{"formula": "AuF6I", "sg": "R-3, No. 148", "xc": "DFT-PBEsol", "remark": "without LO-TO splitting", "highest zone-center phonon [cm-1]": 441}
{"formula": "FePd9Ti2", "sg": "P4/mmm, No. 123", "xc": "DFT-r2SCAN", "remark": "without LO-TO splitting", "highest zone-center phonon [cm-1]": 240}
{"formula": "C18H10Cl2N2O4", "sg": "P21/c", "case": "at 2 GPa", "xc": "BEEF-vdW", "remark": "without LO-TO splitting", "highest zone-center phonon [cm-1]": 3233}
{"formula": "TlY3", "sg": "Pm-3m, No. 221", "case": "(111)-plane biaxial strain: -0.75%", "xc": "SevenNet-0 (machine-learned potential)", "remark": "without LO-TO splitting", "highest zone-center phonon [cm-1]": 128}
{"formula": "MgSb2SrZn", "sg": "Cmc2_1, No. 36", "xc": "PET-MAD-S 1.6 (machine-learned potential)", "remark": "without LO-TO splitting", "highest zone-center phonon [cm-1]": 252}
{"formula": "KNaRbSb", "sg": "P-6m2, No. 187", "xc": "DFT-PBEsol", "remark": "without LO-TO splitting", "highest zone-center phonon [cm-1]": 147}
{"formula": "AlLaRu", "sg": "C2/m, No. 12", "xc": "DFT-PBEsol", "remark": "without LO-TO splitting", "highest zone-center phonon [cm-1]": 325}
{"formula": "AgCo2Mo4Ni", "sg": "Pmm2, No. 25", "xc": "DFT-PBEsol", "remark": "without LO-TO splitting", "highest zone-center phonon [cm-1]": 270}
{"formula": "CrNi6Y", "sg": "P4/mmm, No. 123", "xc": "PET-OMat-S (machine-learned potential)", "remark": "without LO-TO splitting", "highest zone-center phonon [cm-1]": 274}
{"formula": "Bi4Cd2GeSn", "sg": "Ama2, No. 40", "xc": "MACE-MPA-0 (machine-learned potential)", "remark": "without LO-TO splitting", "highest zone-center phonon [cm-1]": 154}
{"formula": "BaFeN3", "sg": "Pmc2_1, No. 26", "xc": "PET-OMat-S (machine-learned potential)", "remark": "without LO-TO splitting", "highest zone-center phonon [cm-1]": 1883}
{"formula": "CrMn2Si", "sg": "I4/mmm, No. 139", "xc": "DFT-r2SCAN", "remark": "doubtful: it relaxed to a cell whose proportions differ from the given one's by over 8%; without LO-TO splitting", "highest zone-center phonon [cm-1]": 362}